DFT results

Within one-shot HSE06 on r2SCAN+rVV10 orbitals and geometries, an m-ZrO₂ (1̄11) slab in vacuum (P21/c, 6 cation layers) (clean film with 2 Y on the Zr sublattice and 1 O vacancy per cell (A = 44 Å²), Y in the second-outermost cation layer) (remark: the same calculation in r2SCAN+rVV10 missed its lab check; includes a move of the O vacancy to the surface) is found to have an yttrium segregation energy with respect to the slab center (negative values favor segregation) of -0.505 eV per Y.